First-principles data

| formula | system | theory | remark | average length of the stretching bonds [Å] |
|---|---|---|---|---|
| amorphous SiO2 with a surface OH density of 4.1 nm⁻² | band of the C-C stretch of CH bonded to two C and Hf (the higher in wavenumber of 2 such; 2 modes per cell) at the reacting site after the step O-H* + O-Hf(C5H5)(NMe2)2* → (O)2Hf(C5H5)(NMe2)* + HNMe2 (earlier: HfCp(NMe2)3 binds at O-H and loses NMe2 as HNMe2), 1.5 nm² per periodic cell | GGA-PBEsol | one small patch, and a learned potential made the glass; the product may have lower forms | 1.420 |